Crystal; Space group; System; Theory; Te p contribution to the monolayer valence band maximum [%]; S s contribution to the monolayer conduction band minimum [%]; Relative S-p weight at the conduction band edge of the isolated layer [%]; Sb s contribution to the monolayer conduction band minimum [%]; Relative Sb-p weight at the conduction band edge of the isolated layer [%]; Te s contribution to the monolayer conduction band minimum [%]
Sb2Te2S; R-3m; orbitals: S Sb Te; r2SCAN+D4; 54; 5; 0.00; 8; 50; 10